With r2SCAN, we obtain for barium tungsten oxide-II a minimum W–O interatomic distance of 1.76 Å and a minimum Ba–O interatomic distance of 2.57 Å.
Calculations on scandium sesquiselenide (#70) with r2SCAN yield a minimum Sc–Se interatomic distance of 2.69 Å.
With r2SCAN, we obtain for orthorhombic calcium metatantalate a minimum Ta–O interatomic distance of 1.90 Å and a minimum Ca–O interatomic distance of 2.41 Å.
Calculations on Ti8S3 (#12) with r2SCAN yield a minimum Ti–S interatomic distance of 2.43 Å.
Calculations on Dy2S2IBr (Pmm2) with r²SCAN+rVV10 yield a minimum Dy–S interatomic distance of 2.71 Å, a minimum Dy–Br interatomic distance of 2.81 Å and a minimum Dy–I interatomic distance of 3.02 Å.
Calculations on RbNa2TmF6 (#146) with r2SCAN yield a minimum Tm–F interatomic distance of 2.14 Å, a minimum Na–F interatomic distance of 2.21 Å and a minimum Rb–F interatomic distance of 2.69 Å.
With r2SCAN, we obtain for orthorhombic Cu3AsS4 a minimum As–S interatomic distance of 2.24 Å and a minimum Cu–S interatomic distance of 2.27 Å.
With r²SCAN+rVV10, we obtain for RaCl4 (#12) a NN Cl–Cl separation of 2.10 Å and a minimum Ra–Cl interatomic distance of 3.18 Å.
With r2SCAN, we obtain for Hf2Nb2C3 (#12) a minimum Nb–C interatomic distance of 2.18 Å and a minimum Hf–C interatomic distance of 2.25 Å.
With r2SCAN, we obtain for ordered Sn0.75Ge0.25O2 (#71) a minimum Ge–O interatomic distance of 1.91 Å and a minimum Sn–O interatomic distance of 2.00 Å.
Calculations on Zr5Se8 (#8) with r²SCAN+rVV10 yield a minimum Zr–Se interatomic distance of 2.57 Å.
Calculations on Ca4S3 (R-3m) with r²SCAN+rVV10 yield a minimum Ca–S interatomic distance of 2.82 Å.